Calculations on F⁻-induced Ge–O bond scission in the SiGe model cluster Ge(SiH₃)₃-OH in water (3 further explicit waters, etchant at 1 mol/L, associative path) with ωB97M-V/C-PCM//B3LYP-D4 (remark: this method missed its lab check; in ωB97M-V/SMD it lies below a neighboring minimum, so is no barrier from that side) yield a free energy of the hydrogen-transfer transition state TS2 with respect to the isolated reactants at 25 °C of 60.7 kJ mol⁻¹ and a ΔG(TS3, Ge–O cleavage + H transfer) vs. separated reactants at 25 °C of 73.0 kJ mol⁻¹. With LC-ωPBE-D3(BJ)/SMD//B3LYP-D4, we obtain for the aqueous cleavage of the Y-O bond of YF2(H2O)-OY(OH)2(H2O) (a cluster model of Y2O3) by H2O2 (keeping its O-O bond) (3 further explicit waters, etchant at 1 mol/L, a path on which the metal first binds the new group) (remark: this method missed its lab check; in ωB97M-V/SMD it lies below a neighboring minimum, so is no barrier from that side; includes the metal's uptake of water; the metal may hold too few waters; forms with a further bridge, which can be much lower, were left out) a free energy of the hydrogen-transfer transition state TS2 with respect to the isolated reactants at 25 °C of -76.1 kJ mol⁻¹ and a free energy of the third activated complex (H transfer) relative to the sum of the individual reactant free energies at 25 °C of -85.7 kJ mol⁻¹. With LC-ωPBE-D3(BJ)/SMD//B3LYP-D4, we obtain for aqueous-phase B–O bond breaking in the B(OH)F-OSi(OH)₃ borosilicate-glass cluster model by HF and HCl (3 further explicit waters, etchant at 1 mol/L, its parts already together, associative path) (remark: this method missed its lab check; in ωB97M-V/SMD it lies below a neighboring minimum, so is no barrier from that side) a free energy of the hydrogen-transfer transition state TS2 with respect to the isolated reactants at 25 °C of -2.4 kJ mol⁻¹. With PBE0-D3(BJ)/SMD//B3LYP-D4, we obtain for the cleavage of the silicon–chlorine bond by aqueous F⁻ on a halogen-etched silicon surface modeled as a Si(SiH₃)₃–Cl cluster (6 further explicit waters, etchant at 1 mol/L, associative path) (remark: this method missed its lab check; no saddle was found, so a constrained structure stands in for it) a ΔG(isolated reactants → transition state 2) for cleavage of the Si–Cl bond at 25 °C of -15.1 kJ mol⁻¹. With r²SCAN-D4/SMD//B3LYP-D4, we obtain for hydrolysis of the In–As bond in the InAs cluster model In(OH)₂(H₂O)-AsH₂ by H2O in aqueous solution (no further explicit waters, etchant at 1 mol/L, hydrolysis) (remark: this method missed its lab check; in ωB97M-V/SMD it lies below a neighboring minimum, so is no barrier from that side; includes the metal's uptake of water; the metal may hold too few waters) a ΔG(isolated reactants → transition state 2) for cleavage of the In–As bond at 25 °C of 65.2 kJ mol⁻¹. Calculations on In–O bond rupture by aqueous HCl attack on indium silicate modeled as the [In(OH)₃–OSi(OH)₃]⁻ cluster (3 further explicit waters, etchant at 1 mol/L, its parts already together, a path on which the metal first binds the new group) with PBE0-D3(BJ)/SMD//B3LYP-D4 (remark: this method missed its lab check; includes the metal's uptake of water; the metal may hold too few waters; forms with a further bridge, which can be much lower, were left out) yield a ΔG‡ of TS2 (2 H transfers) measured from the separated reactants at 25 °C of -46.7 kJ mol⁻¹. With ωB97M-V/C-PCM//B3LYP-D4, we obtain for H₃PO₄-mediated Al–N bond scission in the AlN model cluster AlF₂(H₂O)-NHAl(OH)₂(H₂O) in water (3 further explicit waters, etchant at 1 mol/L, a path on which the metal first binds the new group) (remark: this method missed its lab check; no saddle was found, so a constrained structure stands in for it; includes the metal's uptake of water; the metal may hold too few waters; forms with a further bridge, which can be much lower, were left out) a ΔG(isolated reactants → transition state 2) for cleavage of the Al–N bond at 25 °C of -10.3 kJ mol⁻¹. Calculations on the aqueous cleavage of the Si-Sb bond of SiH2(OH)-SbH2 (a cluster model of antimony-doped silicon) by acid hydrolysis with H3O⁺ (3 further explicit waters, etchant at 1 mol/L, associative path) with ωB97M-V/SMD//B3LYP-D4 (remark: this method missed its lab check; no saddle was found, so a constrained structure stands in for it; probably too high, as the hydronium must stay beside the bond) yield a Gibbs free energy of TS2 (Si–O bond formation) relative to the separated reactants at 25 °C of 97.3 kJ mol⁻¹. With DLPNO-CCSD(T)/CBS//B3LYP-D4 plus ωB97M-V/SMD solvation, we obtain for the hydrolysis of the Si–Br bond in Si(SiH₃)₃–Br (a cluster model of halogen-etched silicon) in aqueous solution (1 further explicit water, in pure water, associative path) (remark: this method missed its lab check; no saddle was found, so a constrained structure stands in for it) a G(TS2) − G(separated reactants) for Si–Br bond breaking with H transfer at 25 °C of 82.3 kJ mol⁻¹. With ωB97M-V/SMD//B3LYP-D4, we obtain for the aqueous cleavage of the Si-Si bond of SiH-Si at a corner of a ten-atom cage cut from silicon and capped with H, as on a (111) face (a cluster model of silicon) by water (helped by H3PO4) (3 further explicit waters, etchant at 1 mol/L, associative path) (remark: this method missed its lab check; in ωB97M-V/SMD it lies below a neighboring minimum, so is no barrier from that side) a G(TS2) − G(separated reactants) for the Si–Si bond-breaking step at 25 °C of 143.5 kJ mol⁻¹ and a G_rel of the 3rd TS (2 H transfers, T = 25 °C, separated reactants as reference) of 135.2 kJ mol⁻¹. With LC-ωPBE-D3(BJ)/SMD//B3LYP-D4, we obtain for acidic Si–O hydrolysis (cluster: SiF₃-OSi(OH)₃, model for: SiO₂, etchant: aq. H₃O⁺) (4 further explicit waters, etchant at 1 mol/L, associative path) (remark: this method missed its lab check; in ωB97M-V/SMD it lies below a neighboring minimum, so is no barrier from that side; probably too high, as the hydronium must stay beside the bond) a free energy of the hydrogen-transfer transition state TS2 with respect to the isolated reactants at 25 °C of 32.0 kJ mol⁻¹. With r²SCAN-D4/SMD//B3LYP-D4, we obtain for the aqueous cleavage of the Si-C bond of SiH-CH2 at a corner of the cage Si4(CH2)6, whose other corners bear H (a cluster model of SiC) by acid hydrolysis with H3O⁺ (3 further explicit waters, etchant at 1 mol/L, dissociative path) (remark: this method missed its lab check; in ωB97M-V/SMD it lies below a neighboring minimum, so is no barrier from that side; probably too high, as the hydronium must stay beside the bond) a Gibbs energy of the second transition state relative to the separated reactants (Si-C breaks, 25 °C) of 163.6 kJ/mol. With r²SCAN-D4/SMD//B3LYP-D4, we obtain for Si–Si bond breaking by F⁻ attack on SiH(SiH₃)₂-SiH₃ in water (cluster model for Si) (4 further explicit waters, etchant at 1 mol/L, associative path) (remark: this method missed its lab check; no saddle was found, so a constrained structure stands in for it) a G(TS2) − G(separated reactants) for the Si–Si bond-breaking step at 25 °C of 112.6 kJ mol⁻¹ and a relative Gibbs energy of the third transition state (Si-O bond formation, 25 °C, separated reactants = 0) of 116.0 kJ mol⁻¹. With ωB97M-V/C-PCM//B3LYP-D4, we obtain for the aqueous cleavage of the Si-H bond of SiH(SiH3)2-H (a cluster model of silicon) by F⁻ (no further explicit waters, etchant at 1 mol/L, associative path) (remark: this method missed its lab check; no saddle was found, so a constrained structure stands in for it; in ωB97M-V/SMD it lies below a neighboring minimum, so is no barrier from that side; with so few waters the separated reactants lie too high, so the etchant seems too reactive) a ΔG(isolated reactants → transition state 2) for cleavage of the Si–H bond at 25 °C of 57.9 kJ mol⁻¹.